First-principles data

- Bi1 C4 Y8 (C2/m), neutral Y interstitial (Y_i), 26-atom supercell, referenced to the pure elements: PBEsol defect formation enthalpy ΔHf 3.5 eV
- CaPd7 (Fm-3m), neutral Ca vacancy, 32-atom cell, Pd-rich: HSE06 (remark: doubtful: it includes the strain energy of another functional's geometry) defect formation enthalpy ΔHf 0.8 eV
- Hg2 Se1 Te3 Zn2 (P3m1), neutral Zn vacancy (VZn) (site 2 of 2), 32-atom supercell, referenced to the pure elements: rev-vdW-DF2 (remark: doubtful: it includes the strain energy of another functional's geometry) defect formation enthalpy ΔHf 1.8 eV
- Al4 Pd1 Si1 (I4_1/amd), neutral Al vacancy (VAl), 48-atom supercell, referenced to the pure elements: HSE06 (remark: doubtful: it includes the strain energy of another functional's geometry) defect formation enthalpy ΔHf 1.2 eV
- Nb4 Si1 Zn1 (P4/mcc), neutral Nb vacancy (VNb), 24-atom supercell, referenced to the pure elements: r2SCAN+D3(BJ) defect formation enthalpy ΔHf 3.7 eV
- Al2 As7 Ga1 In4 (R3m), neutral Ga on the In site (GaIn) (site 4 of 4), 42-atom supercell, referenced to the pure elements: optB86b-vdW (remark: doubtful: it includes the strain energy of another functional's geometry) defect formation enthalpy ΔHf -0.4 eV
- Pd6 W1 Zn1 (P4/mmm), neutral W on the Zn site (WZn), 32-atom supercell, referenced to the pure elements: PET-OMAD-S (machine-learned potential) defect formation enthalpy ΔHf 2.2 eV
- Fe2AlSi (Pm-3m), neutral Fe-on-Al antisite (8-fold site), 32-atom cell, from the pure elements: TM (remark: doubtful: it includes the strain energy of another functional's geometry) defect formation enthalpy ΔHf 0.4 eV
- Au2 Ti3 Zr3 (Pmm2), neutral Zr on the Au site (ZrAu) (site 1 of 2), 32-atom supercell, referenced to the pure elements: r2SCAN+SOC (remark: doubtful: it includes the strain energy of another functional's geometry) defect formation enthalpy ΔHf 2.6 eV
- Lu2 O5 Ti1 (C2/c), neutral O vacancy (VO) (site 2 of 3), 32-atom supercell, referenced to the pure elements: HSE06 (remark: doubtful: it includes the strain energy of another functional's geometry) defect formation enthalpy ΔHf 6.3 eV
- Al7 Cu1 Y2 (P4mm), neutral Al on the Y site (AlY) (next to 16 Al), 30-atom supercell, referenced to the pure elements: LDA (remark: doubtful: it includes the strain energy of another functional's geometry) defect formation enthalpy ΔHf 2.9 eV
- Al1 C2 W1 (P3m1), neutral Al on the C site (AlC) (next to 1 Al and 3 W), 36-atom supercell, referenced to the pure elements: r2SCAN defect formation enthalpy ΔHf 3.0 eV
- TiBr2 (C2/m), neutral Ti interstitial, 36-atom cell, Ti-rich: r2SCAN+D3(BJ) defect formation enthalpy ΔHf 1.3 eV
- Hf1 O1 Zr2 (Pnna), neutral O vacancy (VO), 32-atom supercell, referenced to the pure elements: LDA (remark: doubtful: it includes the strain energy of another functional's geometry) defect formation enthalpy ΔHf 6.6 eV
- Sr3CaFe4O12 (P4/mmm), neutral Sr vacancy (site 2 of 3), 40-atom cell, from the pure elements: r2SCAN defect formation enthalpy ΔHf 8.7 eV
- Sc3 Y1 Zn8 (P3m1), neutral Y on the Zn site (YZn) (site 4 of 4), 36-atom supercell, referenced to the pure elements: r2SCAN+SOC (remark: doubtful: it includes the strain energy of another functional's geometry) defect formation enthalpy ΔHf 1.7 eV
- SrLa2InN (P4/mmm), neutral N vacancy, 30-atom cell, from the pure elements: PBEsol defect formation enthalpy ΔHf 3.1 eV
- B1 C4 Cs1 N4 (C2/c), neutral C vacancy (VC), 40-atom supercell, referenced to the pure elements: LDA (remark: doubtful: it includes the strain energy of another functional's geometry) defect formation enthalpy ΔHf 2.9 eV
- Pb4 S4 Se1 Sn1 (C2/m), neutral Pb vacancy (VPb) (next to 6 S), 30-atom supercell, referenced to the pure elements: PBEsol defect formation enthalpy ΔHf 1.8 eV
- Ca1 In1 Mg1 (I4/mmm), neutral In vacancy (VIn), 30-atom supercell, referenced to the pure elements: MACE-MPA-0 (machine-learned potential) defect formation enthalpy ΔHf 1.1 eV
- C1 N1 Ta2 (P-6m2), neutral N vacancy (VN), 36-atom supercell, referenced to the pure elements: r2SCAN defect formation enthalpy ΔHf 3.7 eV
- Cd5 S4 Se3 Zn2 (R3m), neutral Cd vacancy (VCd) (site 5 of 5), 42-atom supercell, referenced to the pure elements: PBEsol defect formation enthalpy ΔHf 2.7 eV
- Al2 Pt5 Zn1 (Cmmm), neutral Al on the Zn site (AlZn), 32-atom supercell, referenced to the pure elements: r2SCAN defect formation enthalpy ΔHf -1.1 eV
- Zr4InC2S (P-6m2), neutral S vacancy, 32-atom cell, from the pure elements: PBEsol defect formation enthalpy ΔHf 4.4 eV